DFT results

## BaP2O6(0 0 1) slab (#19), O-terminated, with O and P beneath, from the bulk band edges
r2SCAN results
ionization energy: 7.66 eV

## Be2SnGeP4(1 0 1) slab (#82), terminated by a half-occupied layer of P, with Be beneath, from the bulk band edges
r2SCAN results
ionization energy: 4.95 eV

## Ba2P7Br(0 0 1) slab (#11), P-terminated, with P and Ba beneath, from the bulk band edges
HSE06 results
ionization energy: 4.85 eV

## HgCdS2 (mercury cadmium sulfide) (#33), (1 1 0) slab, HgS-terminated, with HgS beneath, from the bulk band edges
r2SCAN+rVV10 results
ionization energy: 5.60 eV

## BaCrP2O7(0 0 1) slab (#2), BaO-terminated, with PO2 beneath, from the bulk band edges
HSE06 results
ionization energy: 5.03 eV

## KNiGa2(PO4)3·2H2O (C2/c), (110) surface, ending in O over H, half a plane of O and P, from the bulk band edges
HSE06 results
ionization energy: 8.55 eV

## C12H12BN8Tl(-1 1 1) slab (#2), terminated by N (out of C2N2H), with H (out of C2H), CH (out of CH2), C, H, H (out of CH2), 2 H, 2 C (out of C2H), C2NH (out of C2N2H) and N beneath, from the bulk band edges
r2SCAN+rVV10 results
ionization energy: 6.54 eV

## monoclinic Ba2CoSi2O7(0 1 0) slab, terminated by 2 Ba, with 2 O beneath, from the bulk band edges
r2SCAN+U results
ionization energy: 2.98 eV

## La2MgZnS5 (lanthanum magnesium zinc sulfide) (#36), (0 1 0) slab, S-terminated, with Mg beneath, from the bulk band edges
r2SCAN results
ionization energy: 5.75 eV

## La2NiRuO6 (lanthanum nickel ruthenium oxide) (#14), (1 1 1) slab, terminated by 4 O, with O beneath, from the bulk band edges
r2SCAN results
ionization energy: 4.51 eV

## Co4B6O13 (I-43m), (110) surface, ending in half a plane of B over 2 O, from the bulk band edges
HSE06 results
ionization energy: 7.83 eV

## BaSrCa2Te4 (barium strontium calcium telluride) (#10), (1 1 1) slab, BaSrCa2Te4-terminated, with BaSrCa2Te4 beneath, from the bulk band edges
HSE06 results
ionization energy: 4.78 eV

## CsTa(PO4)2(1 1 -2) slab (#12), terminated by 2 O, with O beneath, from the bulk band edges
HSE06 results
ionization energy: 9.08 eV

## Ca3PI3(3 1 0) slab (#214), terminated by a half-occupied layer of Ca2P2I2, with Ca beneath, from the bulk band edges
r2SCAN+rVV10 results
ionization energy: 5.05 eV

## Ba6SnNb4O18 (barium tin niobium oxide) (#166), (10-17) slab, BaO-terminated, with O and Ba beneath, from the bulk band edges
r2SCAN results
ionization energy: 5.26 eV

## Ba2Zn2O2TeSe(10-10) slab (#156), terminated by a half-occupied layer of Zn2O2, with BaSe beneath, from the bulk band edges
r2SCAN results
ionization energy: 4.21 eV